DD-r2SCANH with spin-orbit coupling run on Ga1 O6 Pb1 Ta1 [#149] finished: theoretical band gap = 3.3 eV
DFT (PBE) run on B1 O3 Ti1 [#15] finished: lead of parallel spins over the best other order = -24 meV per magnetic atom
r2SCAN meta-GGA run on Ir1 O4 Rh1 [#65] (remark: the magnetic order is undecided) finished: net magnetic moment = 0.1 μB per atom
r2SCAN meta-GGA run on Cu2 Mg1 O2 [#92] finished: volume = 12 Å³ per atom